With r2SCAN+rVV10, we obtain for one Ag atom adsorbed on free-standing monolayer h-BN perforated by a six-atom (one-ring) hole (remark: this method missed its lab check) an E_ads at the most favorable site, referenced to the isolated atom, positive for binding of 3.31 eV, an energy of the Ag atom at its global minimum site, bulk Ag as reference of -0.15 eV and a lowest-energy-site energy with respect to an adatom on the pristine monolayer of -3.02 eV.
With DLPNO-CCSD(T)/CBS//B3LYP-D4 plus ωB97M-V/SMD solvation, we obtain for the reaction HF + SiHF2(OH) → SiF3(OH) + H2 in aqueous solution (undissociated molecules at 1 mol/L in pure water, no explicit solvent) (remark: checked against only a few measurements; the continuum hydrates HF too weakly) a ΔG of reaction (25 °C) of -108.5 kJ/mol.
With CCSD(T)//ωB97X-D3(BJ), we obtain for the gas-phase dissociative ionization e⁻ + AlMe3(NH3) → AlMe3 + NH3⁺ + 2 e⁻ (remark: not checked against measurements) a thermodynamic threshold (T = 0 K) of 11.13 eV.
Calculations on the ligand-exchange reaction CpNi(allyl) + AlH(CH3)2 → CpNiH + Al(CH2CHCH2)(CH3)2 in the gas phase with collision-limit rate theory on PBE0-D3(BJ)//ωB97X-D3(BJ) (remark: not checked against measurements; no saddle was found, and the real rate may be far lower; needs a change of spin, so may be far slower) yield a base-10 logarithm of an upper bound to the triplet-path bimolecular rate constant in cm³ molecule⁻¹ s⁻¹ at 100 °C in the high-pressure limit of -17.9, a base-10 logarithm of an upper bound to the triplet-path bimolecular rate constant in cm³ molecule⁻¹ s⁻¹ at 200 °C in the high-pressure limit of -15.7, a base-10 logarithm of an upper bound to the triplet-path bimolecular rate constant in cm³ molecule⁻¹ s⁻¹ at 300 °C in the high-pressure limit of -14.2 and a base-10 logarithm of an upper bound to the triplet-path bimolecular rate constant in cm³ molecule⁻¹ s⁻¹ at 400 °C in the high-pressure limit of -13.1.